First-principles data

mBEEF gives a neutral scandium-on-molybdenum antisite (ScMo) (next to 6 Mo and 2 Sc) in ScMo₅ [Cmmm] (36-atom cell, Sc-rich) (remark: doubtful: it includes the strain energy of another functional's geometry) an energy of formation of 0.82 eV.

HSE06 hybrid DFT gives a neutral vacant magnesium site (VMg) in MgRuCo₂C [P4/mmm] (30-atom cell, from the pure elements) (remark: doubtful: it includes the strain energy of another functional's geometry) an energy of formation of 1.97 eV.

DFT-LDA gives a neutral Al-on-As antisite (site 1 of 3) in Al7P2As3Sb2 [R3m] (56-atom cell, from the pure elements) (remark: doubtful: it includes the strain energy of another functional's geometry) an energy of formation of 3.21 eV.

HSE06 hybrid DFT gives a neutral Sr vacancy (10-fold site) in Sr4Au2N [I4/mmm] (35-atom cell, from the pure elements) (remark: doubtful: it includes the strain energy of another functional's geometry) an energy of formation of 1.78 eV.

HSE06 hybrid DFT predicts that a neutral In vacancy (next to 2 As and 2 P) in In2Ga4PAs5 [Cm] (36-atom cell, from the pure elements) (remark: doubtful: it includes the strain energy of another functional's geometry) has an energy of formation of 4.61 eV.

SCAN+rVV10 predicts that a neutral aluminum-on-gallium antisite (AlGa) in ordered FeGa₀.₅Al₀.₅ [Fm3̄m] (32-atom cell, from the pure elements) (remark: doubtful: it includes the strain energy of another functional's geometry) has an energy of formation of -1.65 eV.

DFT (PBEsol) predicts that a neutral yttrium interstitial (Yᵢ) in YMn₂Ge₂ [I4/mmm] (25-atom cell, from the pure elements) has an energy of formation of 5.11 eV.

AM05 gives a neutral vacant gallium site (VGa) (site 3 of 5) in InGa₅P₄As₂ [Cm] (36-atom cell, from the pure elements) (remark: doubtful: it includes the strain energy of another functional's geometry) an energy of formation of 3.63 eV.

DFT (PBEsol) predicts that a neutral mercury interstitial (Hgᵢ) in ordered HgS₀.₁₂₅Te₀.₈₇₅ [Fmm2] (32-atom cell, from the pure elements) has an energy of formation of 1.38 eV.

optB88-vdW predicts that a neutral interstitial boron atom (Bᵢ) in Mg₂AuIn [P4/mmm] (32-atom cell, from the pure elements) (remark: doubtful: it includes the strain energy of another functional's geometry) has an energy of formation of 2.28 eV.

optB88-vdW gives a neutral H interstitial in HfSnS2Te2 [P-3m1] (24-atom cell, from the pure elements) (remark: doubtful: it includes the strain energy of another functional's geometry) an energy of formation of 0.55 eV.

DFT (PBEsol) predicts that a neutral vacant magnesium site (VMg) (site 2 of 2) in MgCrO₄ (magnesium chromate) [C2/m] (24-atom cell, from the pure elements) has an energy of formation of 9.09 eV.

MACE-MPA-0 (machine-learned potential) gives a neutral O interstitial in UB2 [P6/mmm] (36-atom cell, U-rich) (remark: doubtful) an energy of formation of -0.40 eV.

DFT (PBEsol) gives a neutral lanthanum interstitial (Laᵢ) in La₂AgIr₃Ge₄ [C222] (30-atom cell, from the pure elements) an energy of formation of 3.69 eV.

PET-OMAD-S (machine-learned potential) predicts that a neutral vacant sulfur site (VS) in AlSnS₂ [R3̄m] (28-atom cell, from the pure elements) has an energy of formation of 1.35 eV.

HSE06 hybrid DFT gives a neutral vacant calcium site (VCa) in Ca₂Pt₃Zn [R3̄m] (24-atom cell, from the pure elements) (remark: doubtful: it includes the strain energy of another functional's geometry) an energy of formation of 2.05 eV.

PET-OMat-S (machine-learned potential) predicts that a neutral phosphorus-on-gallium antisite (PGa) (site 1 of 4) in ordered Ga₀.₅Al₀.₅P [C2] (32-atom cell, from the pure elements) has an energy of formation of 2.42 eV.

MS1 predicts that a neutral iron-on-cobalt antisite (FeCo) (next to 6 Co, 7 Fe and 1 Pt) in Fe₅Co₇Pt₂ [C2/m] (28-atom cell, from the pure elements) (remark: doubtful: it includes the strain energy of another functional's geometry) has an energy of formation of 0.32 eV.

DFT (PBEsol) gives a neutral Rh vacancy (11-fold site) in TaRh2 [P63/mmc] (36-atom cell, Rh-rich) an energy of formation of 1.27 eV.

DFT (PBEsol) predicts that a neutral vacant selenium site (VSe) (site 1 of 5) in a sheet of Zr₄SnSe₁₀ (30-atom cell, from the pure elements) has an energy of formation of 2.38 eV.

r2SCAN meta-GGA gives a neutral Ag vacancy (next to 6 Ag and 6 Cu) in Ag6Cu5Al [Amm2] (36-atom cell, from the pure elements) an energy of formation of 0.89 eV.

PET-MAD-S 1.6 (machine-learned potential) predicts that a neutral yttrium-on-aluminum antisite (YAl) in Y₃Zn₉Al₂ [C2/m] (28-atom cell, from the pure elements) has an energy of formation of 1.43 eV.

r2SCAN meta-GGA gives a neutral Nb vacancy in Nb2Sn [I4/mmm] (27-atom cell, Nb-rich) an energy of formation of 2.18 eV.

MACE-MPA-0+D3(BJ) (machine-learned potential) predicts that a neutral vacant oxygen site (VO) (site 4 of 4) in Eu₃GaO₆ [Cmc2₁] (40-atom cell, from the pure elements) has an energy of formation of 1.66 eV.